First-principles data

HSE06 on r2SCAN geometries gives an O atom (bonded to 2 In and 1 Zn; 2.77 Å from the defect) at interstitial H (charge -1; as H on metal; nearest metals Zn at 2.0 Å, In at 2.0 Å, Zn at 2.0 Å, Zn at 2.3 Å and Zn at 3.1 Å) in amorphous In-Zn-O with In:Zn = 2:1 (remark: such values missed their lab check; a learned potential made the glass; it may ionize in a larger cell; usually not the lowest form at this charge) a ¹⁷O QCC (C_Q) of 4.56 MHz. LAK with a full core hole on r2SCAN geometries gives an O atom (neighbours Ga at 1.84 Å (which has 5 O), Ga at 1.85 Å (4 O), In at 2.15 Å (6 O)) in amorphous In-Ga-O with In:Ga = 1:2 (non-defective cell, melt-quench realization 7, spectrum broadened by 1 eV, photon energies calibrated using the experimental ZnO peak) (remark: not checked against measurements; a learned potential made the glass) an O K-edge absorption cross section at the 1st of 3 peaks of 1.26 Mb, an O K-edge XAS intensity at the top of peak 2 of 3 (as a cross section) of 0.74 Mb and an O K-edge XAS peak height (absolute cross section, 3rd of 3 peaks) of 0.58 Mb. r2SCAN on HSE06 geometries gives Ti on Ga's site next to interstitial H in beta-Ga2O3 (C2/m) (charge +1, spin 1/2, on the Ga site with 6 O at a mean 2.00 Å, about C1 symmetry) a total spin-up minus spin-down population of the Ga atoms of 0.03 electrons, a total spin-up minus spin-down population of the H atoms of 0.00 electrons, a total spin-up minus spin-down population of the O atoms of 0.07 electrons and a total spin-up minus spin-down population of the Ti atoms of 0.90 electrons. r2SCAN predicts that an O atom (bonded to 3 Ga; 2.62 Å from the defect) (the higher in coupling of 2 such) at interstitial H (charge -1; as H on metal; nearest metals Ga at 1.6 Å, Ga at 2.6 Å, Ga at 2.7 Å, Ga at 2.8 Å and Zn at 2.9 Å) in amorphous Ga-Zn oxide (Ga:Zn = 5:1) (remark: such values missed their lab check; a learned potential made the glass; usually not the lowest form at this charge) has a ¹⁷O QCC (C_Q) of 5.05 MHz and a η (EFG) of 0.18. r2SCAN+rVV10 predicts that the etch step (*N)3SiF + HF(g) + H2O(g) → (*N)2SiF2 + *NH + H2O(g) (HF breaking the Si-N back bond, with H2O as the proton's relay) on β-Si3N4(10-10) with surface group densities of 4.5 nm⁻² for NH2 and 4.5 nm⁻² for NH (1.32 nm² surface cell) (remark: not checked against measurements) has an energy of reaction for infinitely separated reactants and products of -0.47 eV and an energy of reaction for the most favourable site examined, with reactants and products at infinite separation of -0.69 eV. HSE06 on r2SCAN+rVV10 geometries predicts that antipolar orthorhombic (Pbca) Hf0.5Zr0.5O2 with Y on 6.25% of the cation sites and Ta on 6.25% of the cation sites (clamped to the polar phase's (001) plane at +2% biaxial strain, in its own lowest orientation, one quasi-random Hf14Zr14Y2Ta2O64 cell) (remark: not checked against measurements) has a highest occupied electronic level measured from that of the polar Pca2_1 film, with energies lined up at the anions of -0.07 eV and a CBM relative to the polar Pca21 film's CBM, anion-aligned of -0.17 eV. r2SCAN+rVV10//rev-vdW-DF2 predicts that the reaction Ti(CH3CH(CH3)O)4* → Ti(CH3CH(CH3)O)3* + CH3CH(CH3)O* on Si-terminated C54-TiSi2(111) precovered with 3.3 N(CH3)2 per nm² (1.82 nm² cell) (remark: the same calculation in rev-vdW-DF2 missed its lab check on clean surfaces' barriers; only an estimate, as no saddle converged; it binds differently on the clean surface) has a transition-state energy relative to that on the clean surface, both referenced to the gas phase of 1.70 eV. PBEsol gives antipolar orthorhombic (Pbca) Hf0.5Zr0.5O2 doped with 12.5 cat.% Al, charge-compensated by oxygen vacancies on 3.12% of the O sites (epitaxially strained to the (001) plane of the polar phase at -2% biaxial strain, in its own lowest-energy orientation, single Hf14Zr14Al4O62 SQS) (remark: not checked against measurements) an excess energy over the monoclinic thin film of 47.5 meV per formula unit.